transition-state theory on rev-vdW-DF2//r2SCAN+rVV10 predicts that the reaction [C2H3O2]* + MoOF4 → F* + [C2H3O2]MoOF3* at a full inhibitor layer of acetic acid (bound by AcOH + OH* → C2H3O2* + H2O; 5.4 per nm²), less one molecule per cell, on a-Al2O3 with a surface OH coverage of 7.2 per nm² (1.11 nm² cell, gas at 10 Pa) (remark: not checked against measurements; an unconfirmed saddle; one patch of a glass that a learned potential made; the reference layer relaxed to a lower form; the slab has a lower form; with estimated vibrations) has a log10 of the rate constant from the adsorbed state in s⁻¹ at 400 °C of 6.9.
transition-state theory on optB88-vdW//r2SCAN+rVV10 predicts that the reaction [C5HF6O2]* + HfCl4 → Cl* + [C5HF6O2]HfCl3 at a full inhibitor layer of hexafluoroacetylacetone (enol) (bound by Hhfac + NH2* → C5HO2F6* + NH3; 1.7 per nm²), less one molecule per cell, on a-Si3N4 with 4.3 NH2/nm² and 4.3 NH/nm² (1.16 nm² cell, gas at 10 Pa) (remark: not checked against measurements; from a constrained structure, not a true saddle; its edge-sharing tetrahedra may be unusually reactive; one patch of a glass that a learned potential made; other bonds change too; the slab has a lower form; with estimated vibrations) has a log10 of the rate constant from the adsorbed state in s⁻¹ at 250 °C of -7.7.
transition-state theory on optB88-vdW//r2SCAN+rVV10 predicts that the reaction O-H* + HfCl4 → O-HfCl3* + HCl at a full inhibitor layer of aniline (bound by aniline + OH* → C6H6N* + H2O; 4.2 per nm²) on Cu2O(100) with 5.6 bridging OH per nm² (a model of copper's native oxide) (1.43 nm² cell, gas at 10 Pa) (remark: not checked against measurements; with estimated vibrations) has a log10 of the rate constant from the adsorbed state in s⁻¹ at 250 °C of -5.3.
transition-state theory on rev-vdW-DF2//r2SCAN+rVV10 gives the reaction O-H* + HfCp2Cl2 → O-Hf(C5H5)Cl2* + CpH (HfCp2Cl2 = dichlorobis(cyclopentadienyl)hafnium) on amorphous MoO3 with 4.1 OH/nm² (model of the native oxide on Mo) (1.46 nm² cell, gas at 10 Pa) (remark: this method missed its lab check on sticking probabilities; an upper limit; from a constrained structure, not a true saddle; one patch of a glass that a learned potential made; with estimated vibrations) a log10 of the rate constant from the adsorbed state in s⁻¹ at 250 °C of 3.2.
transition-state theory on rev-vdW-DF2//r2SCAN+rVV10 gives the reaction HfCp(NMe2)3 → Hf(C5H5)(NMe2)2* + NMe2* (HfCp(NMe2)3 = (cyclopentadienyl)tris(dimethylamido)hafnium) at a full inhibitor layer of HCOOH (bound by HCOOH → CHO2* + ½ H2; 6.7 per nm²) on clean copper (111) surface (1.48 nm² cell, gas at 10 Pa) (remark: not checked against measurements; a lower path may exist; a surface atom is drawn up, over an unknown barrier; from a constrained structure, not a true saddle; the inhibitors move aside, over an unknown barrier; with estimated vibrations) a log10 of the rate constant from the adsorbed state in s⁻¹ at 250 °C of -9.9.
transition-state theory on rev-vdW-DF2//r2SCAN+rVV10 gives the reaction MoF6 → MoF6* (between the inhibitors) at a full inhibitor layer of aniline (bound by aniline → C6H6N* + ½ H2; 4.5 per nm²) on pristine (100) surface of TiN (1.78 nm² cell, gas at 10 Pa) (remark: not checked against measurements; from a constrained structure, not a true saddle; the adsorbed precursor is ionized, so this holds only at about one per cell; the top may be a constrained point on the way into the layer; with estimated vibrations) a log10 of the rate constant from the adsorbed state in s⁻¹ at 400 °C of -1.1.
transition-state theory on rev-vdW-DF2//r2SCAN+rVV10 gives the reaction [C2H5O]* + Hf(NEtMe)4 → NEtMe* + [C2H5O]Hf(NEtMe)3 (Hf(NEtMe)4 = tetrakis(ethylmethylamido)hafnium) at a full inhibitor layer of ethanol (bound by EtOH → C2H5O* + ½ H2; 5.7 per nm²) on clean ruthenium (0001) surface (1.57 nm² cell, gas at 10 Pa) (remark: not checked against measurements; an unconfirmed saddle; with estimated vibrations) a log10 of the rate constant from the adsorbed state in s⁻¹ at 250 °C of -12.1.
transition-state theory on HSE06-D3(BJ)//r2SCAN+rVV10 gives the reaction O-[C5H10F3Si]* + Ru(EtCp)2 → O-Ru(EtCp)* + [C5H10F3Si]EtCp (Ru(EtCp)2 = bis(ethylcyclopentadienyl)ruthenium) at a full inhibitor layer of (dimethylamino)dimethyl(3,3,3-trifluoropropyl)silane (bound by SiMe2(C2H4CF3)(NMe2) + H* → SiC5H10F3* + C2H7N; 0.7 per nm²) on SiOCH, modeled as methylated amorphous SiO2 with 2.8 Si-CH3 and 1.4 OH per nm² (1.45 nm² cell, gas at 10 Pa) (remark: not checked against measurements; a higher saddle may lie on the way; from a constrained structure, not a true saddle; one patch of a glass that a learned potential made; the slab may have a lower form; with estimated vibrations) a log10 of the rate constant from the adsorbed state in s⁻¹ at 250 °C of -20.0.
transition-state theory on rev-vdW-DF2//r2SCAN+rVV10 predicts that the reaction O-H* + Hf(NMe2)4 → O-Hf(NMe2)3* + HNMe2 (Hf(NMe2)4 = tetrakis(dimethylamido)hafnium) at a full inhibitor layer of butanethiol (bound by BuSH + OH* → C4H9S* + H2O; 2.7 per nm²) on amorphous TiO2 with 4.1 OH per nm² (1.46 nm² cell, gas at 10 Pa) (remark: not checked against measurements; a lower path may exist; a surface atom is drawn up, over an unknown barrier; from a constrained structure, not a true saddle; one patch of a glass that a learned potential made; the top may be a constrained point on the way into the layer; with estimated vibrations) has a log10 of the rate constant from the adsorbed state in s⁻¹ at 250 °C of 2.3.
transition-state theory on optB88-vdW//r2SCAN+rVV10 predicts that the reaction Ru(CO)3(dmbd·H)* + H2 → RuH(CO)3(dmbd·H)* + H* (with that H on an atom that held the fragment) on amorphous Ta2O5 with 4.7 OH per nm², carrying the product of O-H* + Ru(dmbd)(CO)3 → O-Ru(CO)3(dmbd·H)* (1.27 nm² cell, gas at 10 Pa) (remark: not checked against measurements; one patch of a glass that a learned potential made; the precursor's own reaction is doubtful; the saddle may be that of another motion; the slab has a lower form; with estimated vibrations) has a log10 of the rate constant from the adsorbed state in s⁻¹ at 250 °C of 0.0.
transition-state theory on rev-vdW-DF2//r2SCAN+rVV10 gives the reaction Ru(tmm)(CO)3 → C7H5O3Ru* + H* (by C-H scission; Ru(tmm)(CO)3 = tricarbonyl(trimethylenemethane)ruthenium) at a full inhibitor layer of ethanol (bound by EtOH → C2H5O* + ½ H2; 4.2 per nm²) on clean platinum (111) surface (1.67 nm² cell, gas at 10 Pa) (remark: not checked against measurements; the reference layer relaxed to a lower form; with estimated vibrations) a log10 of the rate constant from the adsorbed state in s⁻¹ at 250 °C of -6.1.
transition-state theory on HSE06-D3(BJ)//r2SCAN+rVV10 gives the reaction O-[C3H9Si]* + HfCl4 → O-HfCl3* + [C3H9Si]Cl at a full inhibitor layer of (dimethylamino)trimethylsilane (bound by SiMe3(NMe2) + H* → SiC3H9* + C2H7N; 2.5 per nm²), less one molecule per cell, on a-HfO2 with a surface OH coverage of 6.7 per nm² (1.19 nm² cell, gas at 10 Pa) (remark: not checked against measurements; one patch of a glass that a learned potential made; with estimated vibrations) a log10 of the rate constant from the adsorbed state in s⁻¹ at 250 °C of -10.8.